We ran RPBE on diffusion of N along the boundary of a Σ7 (321)[-111] symmetric tilt bicrystal of fcc Ir (remark: the same calculation in r2SCAN missed its lab check) and found that its activation energy for diffusion along [-111] (including any defect formation energy) is 0.90 eV, its activation energy for diffusion along [1-45] (including any defect formation energy) is 1.11 eV, its minimum activation energy over directions, referenced to bulk diffusion is -1.10 eV and its segregation-corrected activation energy difference, Q_gb + E_seg − Q_bulk (easiest direction) is -2.10 eV. We ran DFT (PBEsol) on Ti diffusion along the fcc Al Σ3[1-10](111) STGB (remark: the same calculation in r2SCAN missed its lab check) and found that its activation energy for diffusion along [1-10] (including any defect formation energy) is 2.20 eV, its activation energy for diffusion along [11-2] (including any defect formation energy) is 2.20 eV, its minimum activation energy over directions, referenced to bulk diffusion is -0.06 eV and its segregation-corrected activation energy difference, Q_gb + E_seg − Q_bulk (easiest direction) is -0.08 eV. We ran DFT (PBEsol) on Si transport along the symmetric Σ13 (510)[001] tilt grain boundary in bcc W (remark: the same calculation in r2SCAN missed its lab check) and found that its activation energy for diffusion along [001] (including any defect formation energy) is 3.49 eV. We ran RPBE on interphase-boundary diffusion of Pt along coincidence-matched Ru(0001)/Ti-terminated TiN(111) (matched at 16:13 surface cells, rotated by 13.9°, TiN strained by 0.3% and 0.3%) (remark: the same calculation in r2SCAN missed its lab check; an idealized interface) and found that its activation energy for diffusion along [2-1-10] (including any defect formation energy) is 3.74 eV, its activation energy for diffusion along [01-10] (including any defect formation energy) is 3.74 eV, its minimum activation energy over directions, referenced to bulk diffusion is -0.95 eV and its segregation-corrected activation energy difference, Q_gb + E_seg − Q_bulk (easiest direction) is -1.57 eV. We ran DFT (PBEsol) on interphase-boundary diffusion of N along coincidence-matched Cu(111)/β-Si3N4(0001) (matched at 9:1 surface cells, rotated by 0°, Si3N4 strained by -0.3% and -0.3%) (remark: the same calculation in r2SCAN missed its lab check; an idealized interface) and found that its activation energy for diffusion along [-101] (including any defect formation energy) is 2.28 eV, its activation energy for diffusion along [1-21] (including any defect formation energy) is 2.28 eV, its minimum activation energy over directions, referenced to bulk diffusion is 1.20 eV and its segregation-corrected activation energy difference, Q_gb + E_seg − Q_bulk (easiest direction) is -0.53 eV. We ran DFT (PBEsol) on C diffusion along the (21-31) twin boundary in hcp Ru (remark: the same calculation in r2SCAN missed its lab check) and found that its activation energy for diffusion along [-12-1-3] (including any defect formation energy) is 0.53 eV, its activation energy including any defect formation (in the plane, perpendicular to [-12-1-3]) is 1.50 eV, its minimum activation energy over directions, referenced to bulk diffusion is -1.05 eV and its segregation-corrected activation energy difference, Q_gb + E_seg − Q_bulk (easiest direction) is -2.61 eV. We ran DFT (PBEsol) on grain boundary diffusion of Pd along the Σ5 (310)[001] symmetric tilt grain boundary in fcc Rh (remark: the same calculation in r2SCAN missed its lab check; may depend on the cell's width) and found that its activation energy for diffusion along [001] (including any defect formation energy) is 1.74 eV, its activation energy for diffusion along [1-30] (including any defect formation energy) is 1.89 eV, its minimum activation energy over directions, referenced to bulk diffusion is -2.20 eV and its segregation-corrected activation energy difference, Q_gb + E_seg − Q_bulk (easiest direction) is -2.56 eV. When O diffusion along the Σ5 (001) twist grain boundary in bcc Mo is calculated with RPBE (remark: the same calculation in r2SCAN missed its lab check), the activation energy for diffusion along [310] (including any defect formation energy) is 0.88 eV and the activation energy for diffusion along [-130] (including any defect formation energy) is 0.88 eV. When migration of Au atoms through the bulk copper lattice is calculated with r2SCAN meta-GGA (remark: this method missed its lab check), the activation energy for diffusion (including any defect formation energy) is 1.80 eV. We ran r2SCAN meta-GGA on migration of boron in the plane of the coincidence interface between Ir(111) and the Ti-terminated (111) face of TiN (matched at 16:13 surface cells, rotated by 13.9°, TiN strained by 0.8% and 0.8%) (remark: this method missed its lab check; an idealized interface) and found that its activation energy for diffusion along [-101] (including any defect formation energy) is 2.33 eV, its activation energy for diffusion along [1-21] (including any defect formation energy) is 2.33 eV, its minimum activation energy over directions, referenced to bulk diffusion is -0.07 eV and its segregation-corrected activation energy difference, Q_gb + E_seg − Q_bulk (easiest direction) is -0.91 eV. We ran r2SCAN meta-GGA on N diffusion along the coincidence interface of Cu(111) with N-terminated WC-type TaN(0001) (matched at 4:3 surface cells, rotated by 30°, TaN strained by -0.6% and -0.6%) (remark: this method missed its lab check; an idealized interface) and found that its activation energy for diffusion along [-101] (including any defect formation energy) is 1.13 eV, its activation energy for diffusion along [1-21] (including any defect formation energy) is 1.13 eV, its minimum activation energy over directions, referenced to bulk diffusion is 0.05 eV and its segregation-corrected activation energy difference, Q_gb + E_seg − Q_bulk (easiest direction) is -0.01 eV. When Ti diffusion along the coincidence interface of Ru(0001) with Ta-terminated WC-type TaN(0001) (matched at 16:13 surface cells, rotated by 13.9°, TaN strained by 2.2% and 2.2%) is calculated with RPBE (remark: the same calculation in r2SCAN missed its lab check; an idealized interface), the activation energy for diffusion along [2-1-10] (including any defect formation energy) is 3.48 eV, the activation energy for diffusion along [01-10] (including any defect formation energy) is 3.48 eV, the minimum activation energy over directions, referenced to bulk diffusion is -1.25 eV and the segregation-corrected activation energy difference, Q_gb + E_seg − Q_bulk (easiest direction) is -1.45 eV. We ran RPBE on B diffusion along the coincidence interface of W(001) with TiN(001) (matched at 8:9 surface cells, rotated by 45°, TiN strained by -0.2% and -0.2%) (remark: the same calculation in r2SCAN missed its lab check; an idealized interface) and found that its activation energy for diffusion along [010] (including any defect formation energy) is 2.97 eV, its activation energy for diffusion along [-100] (including any defect formation energy) is 2.97 eV, its minimum activation energy over directions, referenced to bulk diffusion is 1.40 eV and its segregation-corrected activation energy difference, Q_gb + E_seg − Q_bulk (easiest direction) is -2.40 eV. When Ag diffusion along the coincidence interface of Cu(111) with two sheets of graphene (matched at 12:13 surface cells, rotated by 16.1°, graphene strained by -1.5% and -1.5%) is calculated with RPBE+D4 (remark: the same calculation in r2SCAN missed its lab check; an idealized interface), the activation energy for diffusion along [-101] (including any defect formation energy) is 1.82 eV and the activation energy for diffusion along [1-21] (including any defect formation energy) is 1.82 eV. When interphase-boundary diffusion of Si along coincidence-matched Mo(110)/Ti-terminated TiN(111) (matched at 14:13 surface cells, rotated by 0.8°, TiN strained by 0.2% and -2.7%) is calculated with DFT (PBEsol) (remark: the same calculation in r2SCAN missed its lab check; an idealized interface), the activation energy for diffusion along [-111] (including any defect formation energy) is 3.87 eV and the activation energy for diffusion along [1-12] (including any defect formation energy) is 3.87 eV.